Relaxed structures from a DFT study of interstitial O near the interface of amorphous SiO2 on amorphous InGaZnO4 (model 2)

They can include metastable forms and reference structures, such as a clean host or a free molecule. Learned potentials proposed many of the starting structures, and made any amorphous part.

A periodic cell (Ga20In20O151Si35Zn20), relaxed in HSE06:
246
Lattice="11 0 0 0 11 0 0 0 26.7144" pbc="T T T"
In 8.37 5.799 0.002
In 0.031 9.078 0.094
O 3.537 9.071 0.132
Zn 9.06 1.176 0.163
O 7.32 3.947 0.381
Zn 10.777 3.565 0.556
O 6.727 6.952 0.735
O 6.861 9.543 0.936
O 9.783 10.596 1.015
Zn 6.049 0.325 1.148
Ga 2.614 10.541 1.112
Zn 2.694 7.58 1.218
O 9.789 7.893 1.346
O 9.619 2.448 1.725
Zn 2.389 2.575 1.704
O 3.969 6.244 1.698
O 4.294 0.003 1.833
O 1.495 9.199 1.812
O 1.044 4.095 2.016
O 9.056 5.37 2.024
O 1.7 0.868 2.174
In 8.513 9.247 2.291
Zn 10.619 0.772 2.39
O 6.683 1.835 2.429
In 7.971 3.485 2.435
Zn 10.707 6.579 2.357
In 5.74 6.612 2.567
O 1.497 6.843 2.935
O 3.534 3.339 2.991
In 2.835 5.254 3.172
O 7.462 7.579 3.451
Ga 4.561 10.222 3.491
O 6.748 4.997 3.595
Ga 1.65 8.591 3.631
O 8.906 10.776 3.607
O 3.538 8.715 3.741
In 0.07 3.609 3.772
Ga 8.482 5.947 3.795
O 6.339 10.088 3.841
O 6.476 1.898 3.862
O 0.145 1.636 4.187
Zn 4.598 2.336 4.187
Zn 1.903 0.811 4.296
O 9.13 4.013 4.325
O 4.435 6.211 4.412
O 10.058 6.669 4.403
O 3.832 0.522 4.596
O 0.928 9.993 4.625
Ga 7.387 0.415 4.677
Zn 10.145 0.116 5.124
O 1.498 4.653 5.084
Zn 6.843 8.537 5.136
Ga 5.721 5.077 5.299
Ga 3.695 7.651 5.464
O 1.771 7.762 5.552
O 4.51 3.649 5.679
O 8.667 1.267 5.764
O 5.005 8.921 6.016
In 0.229 6.333 6.1
O 6.597 6.65 6.132
O 8.21 9.53 6.103
O 2.273 1.85 6.243
Ga 2.694 3.653 6.18
O 6.199 0.864 6.364
In 9.005 3.216 6.362
O 7.034 4.162 6.38
Ga 1.091 9.461 6.473
In 4.358 10.933 6.579
O 0.002 10.955 6.922
O 3.913 6.626 7.049
O 9.524 5.275 7.059
Zn 6.141 2.66 7.298
Ga 7.714 5.738 7.309
O 2.678 9.849 7.307
Zn 7.902 0.413 7.435
Ga 0.86 1.486 7.415
O 10.822 2.994 7.406
O 10.833 8.319 7.433
Zn 5.511 7.661 7.537
Ga 9.007 8.811 7.554
O 2.724 4.109 7.947
O 8.023 2.301 8.169
O 1.004 6.098 8.175
O 8.187 7.352 8.308
Ga 2.908 5.947 8.398
O 4.377 0.589 8.621
Zn 10.905 4.515 8.598
O 8.373 10.071 8.81
Zn 3.297 2.493 8.889
O 5.36 3.053 9.015
O 1.617 1.446 9.094
O 7.146 5.236 9.058
O 5.392 8.717 9.071
Ga 0.609 7.812 9.224
In 3.509 9.677 9.214
O 2.52 7.713 9.565
Ga 8.586 2.707 9.842
O 4.135 5.751 9.826
Ga 8.657 6.187 9.809
Ga 5.616 4.639 9.922
O 9.464 4.398 10.137
O 0.478 9.561 10.055
Zn 9.81 10.554 10.057
O 9.928 1.495 10.202
O 10.261 7.092 10.231
In 6.989 8.963 10.322
In 5.253 1.34 10.425
Ga 0.662 1.975 10.544
O 3.674 2.62 10.869
O 1.02 3.77 10.911
O 7.331 2.156 11.116
O 3.455 10.541 11.088
Ga 3.655 7.055 11.159
O 7.822 7.135 11.168
O 6.074 10.64 11.304
O 8.684 9.733 11.544
Ga 2.718 3.877 11.699
O 5.903 4.742 11.746
In 1.534 10.09 11.759
Zn 10.555 4.668 11.916
O 5.25 7.857 11.897
O 0.897 1.079 12.122
In 9.614 7.943 12.242
O 2.964 5.65 12.259
O 2.661 8.236 12.293
In 7.601 0.405 12.445
Zn 6.896 3.387 12.688
O 10.733 6.308 12.829
In 6.652 6.413 12.769
In 4.343 9.618 12.787
Zn 1.418 7.031 13.194
O 0.268 9.051 13.306
O 6.169 1.822 13.496
O 2.6 3.396 13.471
O 10.326 3.452 13.619
O 8.062 4.721 13.551
O 8.127 7.572 13.823
O 2.413 10.458 13.81
O 8.95 0.699 13.862
In 0.938 2.103 13.898
O 5.563 10.468 14.185
In 3.447 5.073 14.28
O 5.263 6.199 14.414
Si 1.102 9.838 14.489
Si 9.16 4.083 14.585
Si 5.594 0.976 14.761
O 0.139 0.051 15.004
O 2.149 6.491 15.08
O 4.149 1.533 15.243
Si 9.5 10.964 15.152
O 8.945 9.476 15.336
O 8.297 3.009 15.441
Si 8.143 8.092 15.353
O 4.01 8.219 15.592
O 1.628 2.435 15.743
Si 5.283 7.222 15.704
O 9.85 5.002 15.751
O 6.582 8.134 15.802
O 1.411 8.895 15.754
O 6.586 1.128 16.046
Si 2.507 7.758 16.042
Si 3.153 2.406 16.143
O 3.851 3.985 16.163
O 9.166 0.762 16.505
Si 7.969 1.838 16.495
O 8.85 7.217 16.488
O 5.078 6.214 16.951
Si 9.386 5.824 17.071
Si 4.638 4.74 17.427
O 2.554 7.505 17.617
O 3.177 1.959 17.68
O 5.905 3.88 17.836
O 8.219 5.053 17.873
O 7.951 2.408 18.002
O 10.529 6.164 18.162
O 0.767 0.802 18.424
Si 7.385 3.826 18.494
O 3.643 4.85 18.662
Si 2.038 1.784 18.802
Si 2.566 7.938 19.172
O 1.43 3.202 19.276
O 9.885 9.798 19.265
O 2.987 9.475 19.405
Si 10.878 0.066 19.576
Si 10.854 6.565 19.705
O 1.111 7.568 19.735
O 2.914 1.087 19.976
O 3.622 7.074 20.011
O 7.362 3.891 20.096
Si 3.812 5.491 20.148
O 9.958 1.154 20.364
O 9.696 7.446 20.435
O 0.166 5.178 20.498
Si 2.583 10.603 20.507
Si 9.312 9.012 20.61
O 0.988 10.514 20.63
Si 1.293 4.019 20.665
O 5.293 5.337 20.692
O 2.691 4.759 21.04
O 7.727 9.082 20.979
Si 6.5 4.496 21.326
Si 9.432 0.61 21.805
O 1.01 2.905 21.796
O 9.853 9.999 21.837
O 7.813 0.567 21.908
O 3.242 10.431 21.939
O 5.816 3.297 22.154
O 7.389 5.489 22.201
Si 7.287 10.043 22.242
O 5.701 9.898 22.34
O 10.086 1.53 22.952
Si 4.427 10.625 22.996
Si 0.494 2.301 23.191
O 4.855 1.145 23.297
O 9.661 5.056 23.375
O 8.834 7.452 23.358
Si 5.29 2.67 23.524
Si 8.286 5.922 23.471
O 7.896 9.774 23.728
O 1.439 1.269 24.027
O 3.947 3.394 24.126
O 0.476 3.522 24.228
O 0.998 6.036 24.259
Si 8.901 8.691 24.401
O 3.916 9.957 24.361
Si 10.811 4.954 24.477
O 6.476 2.882 24.609
O 7.549 5.675 24.849
O 3.275 7.39 24.789
O 10.336 9.178 24.877
Si 2.113 6.415 25.37
Si 4.039 8.708 25.367
O 5.625 8.408 25.475
Si 1.272 1.309 25.653
Si 3.52 3.562 25.672
O 8.186 8.195 25.803
O 2.824 5.002 25.884
O 10.249 4.981 26.018
O 10.85 1.864 26.173
O 2.434 2.419 26.246
Si 6.439 2.902 26.23
O 1.599 10.863 26.277
O 7.06 1.432 26.632
O 4.84 3.193 26.576
O 1.348 7.176 26.57
Si 6.771 8.324 26.576

A periodic cell (Ga20In20O151Si35Zn20, charge -1, net moment 1 μB), relaxed in HSE06:
246
Lattice="11 0 0 0 11 0 0 0 26.7144" pbc="T T T"
In 8.205 5.534 0.03
Zn 9.366 1.169 0.081
O 3.475 9 0.078
In 10.935 9.007 0.152
Zn 10.874 3.643 0.649
O 7.159 3.713 0.556
O 5.169 1.962 0.685
Zn 5.964 0.189 0.783
O 6.672 6.808 0.755
O 6.776 9.39 0.963
Ga 2.625 10.512 1.068
O 9.935 10.597 1.065
Zn 2.628 7.556 1.197
O 9.793 7.86 1.488
Zn 3.392 2.184 1.552
O 9.657 2.445 1.721
O 3.933 6.262 1.716
O 1.477 9.257 1.798
O 4.324 10.812 1.798
O 8.915 5.28 2.025
O 1.907 0.999 2.084
O 0.816 4.545 2.122
Zn 10.808 0.83 2.333
Zn 10.774 6.424 2.332
In 8.499 9.247 2.32
In 7.968 3.352 2.584
In 5.699 6.624 2.625
O 1.548 6.951 2.961
O 3.509 3.326 3.074
In 2.781 5.248 3.144
O 6.672 2.017 3.468
O 7.439 7.618 3.478
Ga 4.63 10.242 3.498
Ga 1.673 8.672 3.614
O 8.944 10.816 3.564
O 6.733 5.05 3.682
In 0.098 3.638 3.811
Ga 8.465 5.97 3.76
O 3.558 8.778 3.802
O 6.404 10.162 3.869
O 0.253 1.656 4.137
Zn 4.895 2.45 4.124
Zn 2.046 0.917 4.175
O 9.156 3.997 4.374
O 4.42 6.249 4.447
O 10.073 6.609 4.388
O 3.953 0.643 4.519
Ga 7.423 0.633 4.455
O 0.995 10.076 4.617
Zn 10.186 0.168 5.074
O 1.55 4.665 5.113
Zn 6.88 8.646 5.163
Ga 5.743 5.164 5.352
Ga 3.701 7.712 5.473
O 1.768 7.815 5.597
O 8.679 1.317 5.684
O 4.599 3.672 5.688
O 5.017 9.001 6.038
In 0.261 6.356 6.088
Ga 2.782 3.654 6.155
O 6.623 6.724 6.194
O 8.274 9.548 6.165
O 6.191 0.975 6.315
O 2.371 1.845 6.282
In 9.015 3.242 6.386
O 7.072 4.233 6.437
In 4.341 0.056 6.536
Ga 1.118 9.511 6.464
O 0.013 10.998 6.903
O 9.562 5.322 7.107
O 3.932 6.691 7.07
Zn 7.885 0.378 7.298
Zn 6.163 2.707 7.298
Ga 7.748 5.795 7.348
O 2.697 9.932 7.309
Ga 0.905 1.508 7.403
O 10.861 3.016 7.391
Zn 5.526 7.74 7.538
O 10.879 8.361 7.48
Ga 9.063 8.837 7.607
O 2.795 4.124 7.928
O 8.061 2.28 8.159
O 1.046 6.115 8.196
Ga 2.942 5.954 8.393
O 8.233 7.393 8.382
O 4.418 0.625 8.629
Zn 10.916 4.546 8.574
O 8.386 10.117 8.828
Zn 3.331 2.51 8.891
O 5.411 3.085 9.039
O 1.638 1.476 9.1
O 7.182 5.27 9.101
O 5.414 8.726 9.117
Ga 0.646 7.828 9.24
In 3.547 9.716 9.198
O 2.554 7.755 9.591
Ga 8.613 2.71 9.828
O 4.141 5.756 9.85
Ga 8.702 6.199 9.848
Ga 5.645 4.672 9.941
O 0.49 9.578 10.082
Zn 9.837 10.587 10.054
O 9.956 1.519 10.239
O 9.498 4.403 10.152
O 10.316 7.092 10.276
In 7.057 8.994 10.294
In 5.306 1.366 10.416
Ga 0.694 1.992 10.558
O 3.707 2.628 10.879
O 1.053 3.776 10.96
O 7.368 2.171 11.13
O 3.47 10.547 11.094
Ga 3.662 7.08 11.165
O 7.857 7.157 11.204
O 6.102 10.653 11.314
O 8.722 9.753 11.56
Ga 2.761 3.888 11.713
O 5.923 4.76 11.775
In 1.556 10.094 11.775
Zn 10.582 4.681 11.931
O 5.253 7.854 11.93
O 0.922 1.087 12.138
O 2.981 5.666 12.283
In 9.641 7.956 12.267
O 2.672 8.249 12.325
In 7.638 0.418 12.446
Zn 6.924 3.4 12.698
In 6.663 6.439 12.786
In 4.38 9.638 12.772
O 10.743 6.308 12.877
Zn 1.438 7.027 13.206
O 0.277 9.06 13.331
O 6.205 1.832 13.519
O 2.649 3.398 13.49
O 8.078 4.719 13.598
O 10.347 3.447 13.655
O 2.42 10.473 13.838
O 8.934 0.667 13.92
In 0.976 2.111 13.906
O 8.133 7.591 13.854
O 5.578 10.473 14.2
In 3.473 5.081 14.298
O 5.279 6.209 14.451
Si 1.114 9.841 14.513
Si 9.183 4.078 14.62
Si 5.622 0.98 14.773
O 0.147 0.047 15.044
O 2.163 6.48 15.113
Si 9.511 10.946 15.203
O 4.173 1.531 15.257
Si 8.136 8.09 15.388
O 8.982 9.448 15.417
O 8.33 3.009 15.499
O 4.008 8.22 15.646
Si 5.285 7.232 15.739
O 1.655 2.445 15.758
O 9.873 5 15.789
O 6.571 8.165 15.825
O 1.417 8.888 15.777
O 6.599 1.132 16.072
Si 2.505 7.748 16.077
Si 3.179 2.398 16.16
O 3.893 3.97 16.189
Si 7.982 1.831 16.537
O 8.774 7.166 16.525
O 9.173 0.75 16.555
O 5.085 6.219 16.988
Si 9.402 5.815 17.107
Si 4.665 4.735 17.452
O 3.187 1.917 17.691
O 2.538 7.487 17.654
O 5.953 3.914 17.876
O 8.312 5.008 17.983
O 7.946 2.382 18.056
O 10.564 6.243 18.147
O 0.753 0.777 18.427
Si 7.415 3.808 18.568
O 3.649 4.797 18.674
Si 2.032 1.749 18.802
O 1.418 3.178 19.237
Si 2.606 7.882 19.219
O 9.85 9.802 19.275
O 3.017 9.419 19.463
Si 10.864 0.05 19.583
Si 10.853 6.562 19.716
O 1.175 7.475 19.825
O 2.886 1.043 19.99
O 3.71 7.013 20.003
O 7.349 3.859 20.172
Si 3.775 5.417 20.172
O 9.979 1.14 20.406
O 0.053 5.121 20.449
O 9.712 7.459 20.448
Si 2.563 10.557 20.535
Si 1.21 3.996 20.618
Si 9.303 9.016 20.63
O 0.97 10.445 20.608
O 5.168 5.078 20.827
O 2.563 4.794 21.013
O 7.715 9.091 20.979
Si 6.505 4.445 21.431
O 0.951 2.87 21.731
Si 9.461 0.599 21.855
O 9.855 9.98 21.866
O 7.846 0.567 21.957
O 3.17 10.385 21.992
O 7.29 5.622 22.172
O 5.671 10.025 22.25
Si 7.265 10.056 22.239
O 6.103 3.271 22.45
O 10.117 1.519 23.002
Si 4.397 10.679 22.983
O 4.681 1.237 23.218
Si 0.501 2.357 23.185
O 9.461 4.922 23.388
O 8.813 7.382 23.446
Si 8.163 5.895 23.506
Si 5.23 2.676 23.658
O 7.798 9.684 23.719
O 1.517 1.402 24.003
O 3.915 3.592 24
O 0.495 3.659 24.122
O 0.617 6.28 24.169
Si 10.66 4.986 24.448
O 4.065 10.006 24.394
Si 8.825 8.656 24.451
O 3.038 7.564 24.597
O 7.391 5.583 24.86
O 10.23 9.222 24.929
O 6.137 2.599 25.004
Si 1.824 6.653 25.183
Si 3.99 8.689 25.317
Si 3.372 3.937 25.49
O 5.529 8.203 25.489
Si 1.464 1.466 25.64
O 2.421 5.2 25.6
O 8.116 8.122 25.829
O 10.148 4.939 26.004
O 2.593 2.62 26.139
O 1.819 0.02 26.198
O 0.044 2.011 26.196
O 7.569 0.694 26.409
O 4.662 4.237 26.41
Si 5.85 3.13 26.527
O 1.221 7.32 26.514
Si 6.697 8.172 26.593

A periodic cell (Ga20In20O151Si35Zn20, charge -1, net moment 1 μB), relaxed in HSE06:
246
Lattice="11 0 0 0 11 0 0 0 26.7144" pbc="T T T"
In 8.185 5.515 0.006
O 7.216 1.316 0.121
O 3.504 9.035 0.082
In 10.987 9.058 0.119
Zn 9.143 1.21 0.195
O 4.909 1.935 0.557
Zn 10.848 3.612 0.63
O 7.146 3.765 0.603
O 6.671 6.813 0.717
Zn 5.982 0.113 0.93
O 6.84 9.384 0.936
O 9.865 10.614 1.021
Ga 2.634 10.525 1.071
Zn 2.652 7.574 1.208
Zn 3.183 2.311 1.528
O 9.857 7.89 1.456
O 3.941 6.255 1.701
O 9.673 2.478 1.806
O 1.491 9.263 1.798
O 4.339 10.817 1.827
O 8.935 5.321 2.014
O 1.872 0.982 2.086
O 0.837 4.521 2.081
Zn 10.763 0.803 2.334
Zn 10.785 6.408 2.263
In 8.548 9.237 2.299
In 7.945 3.391 2.592
In 5.715 6.612 2.591
O 1.538 6.945 2.95
O 3.474 3.335 3.082
In 2.779 5.267 3.151
O 6.645 2.02 3.438
O 7.445 7.631 3.449
Ga 4.618 10.231 3.539
O 8.953 10.821 3.549
Ga 1.65 8.661 3.615
O 6.744 5.064 3.672
In 0.074 3.617 3.753
Ga 8.486 5.996 3.752
O 3.54 8.772 3.786
O 6.404 10.177 3.843
O 0.245 1.649 4.146
Zn 4.871 2.446 4.103
Zn 2.024 0.905 4.186
Ga 7.421 0.648 4.425
O 9.159 4.034 4.374
O 4.423 6.257 4.43
O 10.074 6.659 4.384
O 3.932 0.645 4.521
O 0.978 10.069 4.614
Zn 10.17 0.17 5.081
O 1.532 4.66 5.093
Zn 6.889 8.655 5.136
Ga 5.739 5.171 5.336
Ga 3.698 7.715 5.46
O 1.767 7.813 5.588
O 8.661 1.337 5.661
O 4.589 3.68 5.662
O 5.013 9.019 6.003
Ga 2.77 3.658 6.134
In 0.258 6.346 6.067
O 8.274 9.563 6.146
O 6.624 6.739 6.171
O 6.177 0.986 6.306
O 2.371 1.847 6.285
In 9.015 3.257 6.375
O 7.062 4.245 6.424
In 4.326 0.075 6.541
Ga 1.109 9.51 6.46
O 0.007 0.004 6.9
O 9.555 5.33 7.103
O 3.938 6.702 7.056
Zn 7.87 0.39 7.28
Zn 6.157 2.718 7.284
Ga 7.74 5.807 7.332
O 2.692 9.931 7.3
Ga 0.897 1.516 7.397
O 10.855 3.023 7.388
Zn 5.53 7.761 7.512
O 10.873 8.368 7.471
Ga 9.058 8.848 7.591
O 2.794 4.134 7.907
O 8.056 2.29 8.141
O 1.043 6.121 8.179
Ga 2.94 5.963 8.375
O 8.222 7.406 8.367
O 4.406 0.631 8.625
Zn 10.913 4.556 8.569
O 8.378 10.129 8.81
Zn 3.323 2.522 8.877
O 5.405 3.09 9.026
O 1.633 1.482 9.091
O 7.173 5.281 9.084
O 5.411 8.741 9.094
Ga 0.639 7.832 9.225
In 3.54 9.718 9.19
O 2.549 7.76 9.576
Ga 8.605 2.716 9.812
O 4.135 5.763 9.834
Ga 8.693 6.206 9.831
Ga 5.638 4.678 9.926
Zn 9.832 10.593 10.035
O 9.487 4.409 10.14
O 0.484 9.582 10.068
O 9.947 1.525 10.225
O 10.309 7.095 10.258
In 7.052 9.001 10.276
In 5.295 1.372 10.409
Ga 0.685 1.999 10.545
O 3.7 2.638 10.864
O 1.043 3.785 10.941
O 7.359 2.177 11.114
O 3.466 10.554 11.083
Ga 3.655 7.083 11.15
O 7.85 7.165 11.187
O 6.097 10.657 11.3
O 8.718 9.758 11.542
Ga 2.75 3.894 11.698
O 5.915 4.765 11.759
In 1.55 10.101 11.761
Zn 10.57 4.687 11.915
O 5.247 7.859 11.914
O 0.916 1.093 12.124
O 2.974 5.67 12.267
In 9.634 7.962 12.25
O 2.665 8.253 12.307
In 7.634 0.424 12.427
Zn 6.914 3.404 12.684
In 6.658 6.444 12.769
In 4.373 9.639 12.76
O 10.735 6.314 12.86
Zn 1.431 7.031 13.187
O 0.272 9.065 13.315
O 6.194 1.834 13.501
O 2.638 3.402 13.474
O 10.34 3.454 13.635
O 8.072 4.726 13.575
O 8.129 7.593 13.839
O 2.416 10.476 13.82
O 8.938 0.679 13.894
In 0.966 2.116 13.891
O 5.567 10.475 14.189
In 3.469 5.083 14.28
O 5.276 6.21 14.436
Si 1.111 9.845 14.496
Si 9.174 4.083 14.599
Si 5.612 0.983 14.757
O 0.144 0.051 15.026
O 2.158 6.486 15.087
O 4.167 1.538 15.246
Si 9.508 10.955 15.179
Si 8.138 8.095 15.372
O 8.969 9.462 15.389
O 8.316 3.012 15.468
O 4.008 8.219 15.632
O 1.644 2.444 15.743
Si 5.285 7.229 15.727
O 9.862 5 15.772
O 6.575 8.155 15.819
O 1.416 8.893 15.76
O 6.595 1.132 16.052
Si 3.167 2.403 16.147
Si 2.502 7.749 16.054
O 3.872 3.978 16.174
O 9.172 0.759 16.53
Si 7.977 1.836 16.511
O 8.803 7.187 16.507
O 5.083 6.216 16.974
Si 9.391 5.817 17.09
Si 4.65 4.735 17.438
O 2.527 7.476 17.628
O 3.176 1.929 17.68
O 5.929 3.895 17.854
O 8.267 5.026 17.938
O 7.947 2.392 18.026
O 10.546 6.208 18.151
O 0.75 0.782 18.419
Si 7.397 3.812 18.534
O 3.641 4.809 18.665
Si 2.03 1.753 18.798
Si 2.585 7.889 19.188
O 1.42 3.176 19.254
O 9.851 9.796 19.265
O 2.991 9.43 19.415
Si 10.858 0.052 19.572
Si 10.848 6.553 19.712
O 1.153 7.491 19.794
O 2.891 1.042 19.977
O 3.681 7.031 19.989
O 7.345 3.859 20.136
Si 3.783 5.438 20.158
O 9.96 1.142 20.381
O 9.707 7.451 20.441
O 0.082 5.129 20.465
Si 2.56 10.555 20.51
Si 1.233 3.996 20.637
Si 9.302 9.01 20.62
O 0.965 10.46 20.603
O 5.206 5.16 20.777
O 2.599 4.782 21.019
O 7.717 9.074 20.981
Si 6.508 4.462 21.391
Si 9.437 0.604 21.829
O 0.969 2.876 21.758
O 9.848 9.989 21.849
O 7.821 0.555 21.934
O 3.185 10.352 21.953
O 7.345 5.595 22.143
Si 7.27 10.037 22.242
O 5.678 9.963 22.281
O 6.033 3.292 22.375
O 10.078 1.539 22.97
Si 4.396 10.654 22.963
O 4.698 1.212 23.159
Si 0.479 2.335 23.19
O 9.529 4.948 23.375
O 8.838 7.392 23.402
Si 8.21 5.894 23.474
Si 5.248 2.649 23.617
O 7.835 9.701 23.724
O 1.44 1.333 24.023
O 3.917 3.502 24.046
O 0.496 3.608 24.166
O 0.736 6.195 24.212
Si 8.863 8.649 24.427
O 4.021 10.014 24.381
Si 10.7 4.965 24.466
O 3.103 7.531 24.633
O 7.426 5.586 24.819
O 6.245 2.568 24.877
O 10.272 9.204 24.899
Si 1.926 6.584 25.239
Si 4.01 8.705 25.318
O 5.564 8.265 25.468
Si 3.416 3.797 25.554
Si 1.329 1.408 25.658
O 2.603 5.166 25.684
O 8.15 8.107 25.801
O 10.15 4.93 26.007
O 10.906 1.95 26.204
O 2.458 2.574 26.167
O 1.696 10.961 26.235
Si 6.207 2.683 26.515
O 4.736 3.86 26.512
O 1.272 7.289 26.528
Si 6.734 8.177 26.563

A periodic cell (Ga20In20O151Si35Zn20, charge -2), relaxed in HSE06:
246
Lattice="11 0 0 0 11 0 0 0 26.7144" pbc="T T T"
O 7.482 0.908 0.032
In 8.178 5.317 0.006
Zn 9.344 1.016 0.136
In 10.982 8.988 0.073
O 3.52 9.11 0.061
O 5.14 1.699 0.211
O 7.199 3.497 0.551
Zn 10.867 3.47 0.581
O 3.709 3.935 0.648
O 6.76 6.676 0.731
Zn 5.867 10.921 0.828
O 6.715 9.211 1.032
Ga 2.553 10.546 1.021
O 9.978 10.495 1.107
Zn 2.681 7.676 1.228
O 9.849 7.793 1.409
Zn 3.639 2.13 1.466
O 4.09 6.456 1.626
O 9.72 2.359 1.761
O 1.498 9.249 1.818
O 1.888 1.098 1.871
O 4.237 10.904 1.878
O 0.831 4.421 2.018
O 8.954 5.187 1.995
Zn 10.844 6.368 2.236
In 8.589 9.182 2.293
Zn 10.841 0.768 2.358
In 2.878 4.987 2.408
In 8.031 3.281 2.608
In 5.806 6.668 2.659
O 1.645 6.811 2.856
O 3.379 3.113 3.251
O 6.658 1.991 3.452
O 7.558 7.607 3.492
O 8.918 10.793 3.532
Ga 1.604 8.53 3.626
Ga 4.558 10.233 3.561
O 6.809 5.029 3.683
Ga 8.54 5.917 3.725
Zn 2.269 1.385 3.837
In 0.163 3.653 3.825
O 3.475 8.792 3.834
O 6.348 10.139 3.872
O 0.391 1.631 4.129
Zn 4.966 2.446 4.262
O 10.175 6.492 4.317
Ga 7.425 0.588 4.412
O 9.206 3.919 4.378
O 4.604 6.34 4.429
O 3.918 0.666 4.542
O 0.671 9.77 4.612
Zn 10.228 0.147 5.035
Zn 6.864 8.637 5.162
O 1.427 4.554 5.293
Ga 5.799 5.208 5.354
Ga 3.723 7.673 5.445
O 1.804 7.716 5.607
O 8.677 1.279 5.654
O 4.632 3.732 5.732
O 4.992 9.018 6.043
In 0.312 6.269 6.072
Ga 2.81 3.691 6.21
O 6.687 6.749 6.232
O 8.229 9.545 6.196
O 6.135 1.007 6.318
In 9.045 3.198 6.396
O 7.116 4.237 6.44
Ga 1.079 9.453 6.429
O 2.531 1.863 6.503
In 4.25 0.11 6.558
O 0.046 0.001 6.883
O 9.596 5.293 7.113
O 3.964 6.663 7.071
Zn 7.838 0.359 7.263
Zn 6.161 2.734 7.3
O 2.651 9.908 7.312
Ga 0.951 1.47 7.436
Ga 7.789 5.784 7.367
O 10.848 2.944 7.479
Zn 5.528 7.761 7.523
O 10.871 8.354 7.51
Ga 9.061 8.831 7.612
O 2.804 4.152 7.994
O 8.054 2.253 8.158
O 1.056 6.121 8.243
Ga 2.961 5.977 8.415
O 8.269 7.378 8.419
Zn 10.957 4.528 8.569
O 4.415 0.597 8.664
O 8.377 10.112 8.836
Zn 3.312 2.485 8.881
O 5.413 3.081 9.052
O 7.203 5.249 9.119
O 5.41 8.704 9.135
O 1.632 1.43 9.165
Ga 0.637 7.812 9.249
In 3.538 9.699 9.191
O 2.559 7.757 9.619
Ga 8.614 2.706 9.818
Ga 5.649 4.671 9.948
O 4.164 5.774 9.876
Ga 8.716 6.183 9.875
Zn 9.84 10.578 10.04
O 0.476 9.555 10.114
O 9.505 4.389 10.174
O 9.929 1.504 10.293
O 10.333 7.068 10.326
In 7.064 8.99 10.287
In 5.304 1.363 10.421
Ga 0.671 1.983 10.586
O 3.71 2.624 10.894
O 1.046 3.761 11.001
O 7.365 2.176 11.133
O 3.464 10.529 11.103
Ga 3.661 7.084 11.182
O 7.859 7.15 11.222
O 6.105 10.649 11.329
O 8.725 9.746 11.566
Ga 2.764 3.88 11.725
O 5.921 4.758 11.79
In 1.554 10.093 11.789
Zn 10.581 4.689 11.942
O 5.251 7.851 11.954
O 0.902 1.078 12.17
O 2.968 5.664 12.293
In 9.641 7.952 12.277
In 7.667 0.428 12.418
O 2.669 8.246 12.359
Zn 6.915 3.394 12.704
In 6.658 6.439 12.796
In 4.388 9.641 12.767
O 10.73 6.298 12.925
Zn 1.423 7.035 13.222
O 0.264 9.058 13.352
O 6.214 1.816 13.523
O 2.648 3.404 13.51
O 8.058 4.707 13.636
O 10.33 3.434 13.684
In 0.974 2.114 13.921
O 8.127 7.589 13.875
O 2.397 10.486 13.859
O 8.883 0.621 13.968
O 5.538 10.465 14.229
In 3.46 5.101 14.302
O 5.265 6.228 14.465
Si 1.096 9.849 14.529
Si 9.167 4.062 14.648
Si 5.611 0.975 14.773
O 0.123 0.046 15.072
O 4.169 1.557 15.245
O 2.155 6.486 15.153
Si 9.491 10.919 15.242
Si 8.119 8.076 15.41
O 8.321 2.991 15.533
O 9.005 9.408 15.48
Si 5.271 7.254 15.748
O 3.991 8.236 15.671
O 1.649 2.459 15.774
O 9.854 4.98 15.825
O 6.551 8.196 15.826
O 1.398 8.896 15.796
O 6.573 1.121 16.086
Si 2.49 7.764 16.104
Si 3.18 2.417 16.156
O 3.892 3.989 16.194
O 9.142 0.724 16.593
Si 7.954 1.812 16.561
O 8.688 7.113 16.554
O 5.088 6.24 17
Si 9.37 5.791 17.139
Si 4.654 4.758 17.459
O 3.194 1.927 17.685
O 2.526 7.54 17.69
O 5.932 3.933 17.904
O 7.893 2.355 18.082
O 8.321 4.965 18.052
O 10.537 6.267 18.154
O 0.754 0.772 18.396
Si 7.383 3.782 18.611
O 3.618 4.839 18.664
Si 2.018 1.765 18.775
O 1.391 3.199 19.184
O 9.848 9.789 19.241
Si 2.568 7.922 19.258
Si 10.84 0.06 19.544
O 2.988 9.451 19.54
Si 10.821 6.585 19.723
O 1.125 7.522 19.838
O 2.861 1.085 19.982
O 3.647 7.031 20.046
O 7.29 3.806 20.215
Si 3.746 5.434 20.171
O 9.908 1.16 20.296
O 0.049 5.141 20.441
O 9.667 7.474 20.449
Si 1.189 3.99 20.586
Si 9.254 9.036 20.598
O 0.928 10.511 20.619
Si 2.525 10.622 20.575
O 5.165 5.136 20.786
O 7.658 9.108 20.928
O 2.554 4.76 21.006
Si 6.448 4.452 21.454
Si 9.358 0.658 21.747
O 0.911 2.834 21.659
O 7.747 0.604 21.831
O 9.777 10.044 21.81
O 3.118 10.518 22.043
O 7.279 5.612 22.168
O 5.608 10.125 22.195
Si 7.202 10.095 22.174
O 5.933 3.341 22.481
O 9.941 1.634 22.875
Si 4.374 10.758 23.017
Si 0.395 2.327 23.1
O 4.641 1.3 23.386
O 9.472 4.966 23.362
O 8.753 7.428 23.398
Si 8.164 5.918 23.49
O 7.75 9.739 23.655
Si 5.354 2.685 23.834
O 1.28 1.212 23.857
O 0.481 3.621 24.036
O 0.607 6.265 24.201
Si 10.669 4.947 24.429
Si 8.774 8.703 24.407
O 4.104 9.957 24.369
O 4.291 3.629 24.605
O 3.039 7.533 24.625
O 6.599 2.478 24.836
O 7.407 5.601 24.847
O 10.184 9.259 24.875
Si 1.847 6.583 25.202
Si 3.998 8.664 25.317
Si 1.264 1.271 25.502
O 2.396 5.107 25.531
O 5.498 8.093 25.523
Si 3.241 3.773 25.84
O 8.075 8.202 25.787
O 2.382 2.388 25.894
O 10.86 1.879 26.041
O 10.148 4.824 25.976
O 1.574 10.822 26.129
Si 6.586 2.228 26.444
O 1.28 7.286 26.534
Si 6.7 8.049 26.593
